Simulation summary

| formula | symmetry | system | functional | remark | result |
|---|---|---|---|---|---|
| antiperovskite Sr3SnO | Pm-3m | P substituting for O, 1 in 7 | HSE06 | - | calculated highest occupied to lowest unoccupied eigenvalue gap 0.000 eV |
| rhombohedral HgGa4P4Se(11-20) slab | R3m, No. 160 | 3.9 Å film | r2SCAN | - | surface formation energy 0.5 J m⁻² |
| tetragonal Yb2SnGe2 | P4/mbm, No. 127 | - | SG4 | - | density of states N(E) averaged over approximately EF ± 0.4 eV 0.395 states/eV per atom |
| MgPb2SnS4 | P-1 | Bi substituting for Mg, 1 in 4 | optB88-vdW | doubtful | energy of substitution 2.6 eV |
| nine-layer rhombohedral barium ruthenium trioxide | - | substitutional Ca impurity at the Ba site (site 2 of 2), 1 in 6 | LDA | - | density of states N(E) averaged over approximately EF ± 0.4 eV 0.592 states/eV per atom |
| trigonal Ba6As4BiSb | P31m, No. 157 | - | BEEF-vdW | - | formation energy -1.0 eV per atom |
| TlAuI6 | C2/m | (100) surface, 21.6 Å film | r2SCAN | - | electron affinity 5.0 eV |
| orthorhombic BiSbTe3 | Pmn21, No. 31 | two-dimensional structure, 1 layer | LDA | - | electron effective mass 0.11 mₑ |
| triclinic BaSn2Te3(010) slab | P-1, No. 2 | 7.0 Å film | SG4 | - | VBM depth below vacuum 4.9 eV |
| monoclinic Pb3SSeTe | C2/m, No. 12 | substitutional Cl impurity at the S site, 1 in 6 | HSE06 | - | calculated largest energy gap near the Fermi level 0.744 eV; calculated highest occupied to lowest unoccupied eigenvalue gap 0.000 eV |
| tetragonal IrCoPtAl(110) slab | P4mm, No. 99 | 7.8 Å film | LDA | - | workfunction 5.0 eV |
| tetragonal Au9AgIn2 | P4/mmm, No. 123 | neutral Au vacancy defect (site 4 of 4), 24-atom cell | r2SCAN | - | density of states N(E) averaged over approximately EF ± 0.4 eV 0.305 states/eV per atom |